Computed values

Crystal & Case & Theory & Remark & NQCC C_Q for ¹⁷O [MHz] \\
\hline
amorphous InGaZnO$_4$ & O atom (bonded to 1 In, 2 Ga and 1 Zn; 2.83 Å from the defect) at interstitial H (charge -1; as H on metal; nearest metals In at 1.9 Å, In at 1.9 Å, Ga at 2.8 Å, Ga at 2.8 Å and Zn at 3.2 Å) & LAK on r²SCAN geometries & such values missed their lab check; a learned potential made the glass; usually not the lowest form at this charge; includes a lasting rearrangement of the glass & -2.41 \\